B3LYP predicts that a neutral silicon antisite on the germanium site (site 3 of 3) in Ge3Si11 (Cm) (28 atoms/cell) has a theoretical largest gap near E_F of 1.778 eV and a theoretical occupied-unoccupied gap of 1.778 eV. HSE06 gives Li2VF6 (P42/mnm) (remark: doubtful) a theoretical largest gap near E_F of 3.437 eV. B1WC gives a neutral O vacancy (next to 1 Al and 1 Si) in Ca3Al3Si2TaO14 (P321) (46-atom cell) a theoretical largest gap near E_F of 4.741 eV and a theoretical occupied-unoccupied gap of 4.741 eV. DD-RSH-CAM gives Zn3InAlSe6 (R3) a theoretical largest gap near E_F of 2.741 eV and a theoretical occupied-unoccupied gap of 2.741 eV.